[BEEF-vdW] ordered NbTaGe0.5Si0.5 (#99): formation energy = -0.35 eV per atom
[LAK] RuPt3Cu2Al6 (I4mm) (remark: doubtful: it includes the strain energy of another functional's geometry): formation energy = -0.72 eV per atom
[PET-OMat-S (machine-learned potential)] Hf2Ti4C3N (#5): formation energy = -1.02 eV per atom
[DFT-r2SCAN] SrAuAs (#194): formation energy = -1.07 eV per atom
[rev-vdW-DF2] AlB3P2As2 (P3m1): formation energy = -0.08 eV per atom
[DFT-HSE06] ordered Mo0.5W0.5O3 (#35): formation energy = -1.99 eV per atom
[DFT-PBEsol] InAlBSb3 (#31): formation energy = 0.20 eV per atom
[DFT-HSE06] ZrV2N (#129): formation energy = -0.96 eV per atom